cesium zinc zirconium sulfide (Cs2Zn3Zr2S8) (P-1, no. 2) / GGA-PBEsol (remark: without LO-TO splitting) / top zone-centre optical mode: 373 cm^-1
Hf2SnSSe5 (P3m1, no. 156), uniaxial strain ∥ [11-20]: +2.4%, transverse dimensions constant / rVV10 (remark: without LO-TO splitting) / top zone-centre optical mode: 273 cm^-1
Ga3Al3P2Sb4 (P3m1, no. 156), uniaxial strain ∥ [11-20]: +1.5%, transverse dimensions constant / GGA-PBEsol (remark: without LO-TO splitting) / top zone-centre optical mode: 409 cm^-1
magnesium cadmium indium oxide (MgCdIn4O8) (F-43m, no. 216) / PET-MAD-S 1.6 (machine-learned potential) (remark: without LO-TO splitting) / top zone-centre optical mode: 621 cm^-1
Si7Ge9 (P3m1, no. 156) / GGA-PBEsol (remark: without LO-TO splitting) / top zone-centre optical mode: 477 cm^-1
Ir3Au (R-3m) / MACE-MPA-0 (machine-learned potential) (remark: without LO-TO splitting) / top zone-centre optical mode: 154 cm^-1
titanium orthosilicate (TiSiO4) (I-4, no. 82) / rigid-ion Morse (force field) (remark: without LO-TO splitting) / top zone-centre optical mode: 1057 cm^-1
InAl4PAs4 (R3m, no. 160), +2% (0001) biaxial strain / r²SCAN (remark: without LO-TO splitting) / top zone-centre optical mode: 432 cm^-1
gold copper tin antimonide (Au2Cu2SnSb) (I4mm, no. 107) / HSE06 (remark: without LO-TO splitting) / top zone-centre optical mode: 174 cm^-1
GaAlPBi (Pmm2) / PET-MAD-S 1.6 (machine-learned potential) (remark: without LO-TO splitting) / top zone-centre optical mode: 381 cm^-1
TaNb2RuN4 (Pmm2) / PET-OMAD-S (machine-learned potential) (remark: without LO-TO splitting) / top zone-centre optical mode: 627 cm^-1
Cu3SbSe4 (I-42m) / r²SCAN (remark: without LO-TO splitting) / top zone-centre optical mode: 206 cm^-1